We ran DD-r2SCAN on Cl on O's site next to Fe on Ga's site in β-Ga2O3 in C2/m (in its lowest form at each charge) (remark: the supercell may bias an open shell's anisotropy; not checked against measurements) and found that its slope of the formation energy with tensile biaxial strain in the (001) plane (charge 0) is -197 meV/% and its slope of the formation energy with tensile strain under uniaxial stress along [100] (charge 0) is -32 meV/%. When an Os_Al center in α-Al2O3 in R-3c (lowest-energy structure taken separately for each charge) is calculated with hybrid DFT (HSE06) (remark: the supercell may bias an open shell's anisotropy; not checked against measurements), the slope of the formation energy with tensile biaxial strain in the (001) plane (charge 0) is -188 meV/% and the slope of the formation energy with tensile strain under uniaxial stress along [100] (charge 0) is -66 meV/%. When the v_O-Sr_Hf associate in baddeleyite-type HfO2 (lowest-energy structure taken separately for each charge) is calculated with hybrid DFT (HSE06) (remark: the supercell may bias an open shell's anisotropy; not checked against measurements), the slope of the formation energy with tensile biaxial strain in the (001) plane (charge -1, Fermi level at the valence band top) is -195 meV/% and the slope of the formation energy with tensile strain under uniaxial stress along [100] (charge -1, Fermi level at the valence band top) is -78 meV/%.